amorphous Al$_2$O$_3$ sandwiched between TiN(001) electrodes, mean line of the regular Al atoms 3 to 5.5 Å from the metal in the amorphous Al2O3 in a stack by PBEsol on r2SCAN geometries (remark: one small model of the interface; the stack has a lower, rebuilt form; the frozen core made Al's shifts 12% off in test molecules) -> atom-to-atom standard deviation σ of the Al 2p chemical shift (initial state) 0.40 eV
a-Al$_2$O$_3$ on a-In$_3$GaZn$_2$O$_8$, mean line of the regular Al atoms inside the amorphous Al2O3 in a stack by PBEsol on HSE06 geometries (remark: one small model of the interface; the frozen core made Al's shifts 12% off in test molecules) -> atom-to-atom standard deviation σ of the Al 2p chemical shift (initial state) 0.36 eV
o-Hf$_{0.5}$Zr$_{0.5}$O$_2$(100)/a-Al$_2$O$_3$ heterostructure, mean line of the regular Al atoms inside the amorphous Al2O3 in a stack by PBEsol on HSE06 geometries (remark: one small model of the interface; the alloy is an ordered stand-in; the frozen core made Al's shifts 12% off in test molecules) -> atom-to-atom standard deviation σ of the Al 2p chemical shift (initial state) 0.30 eV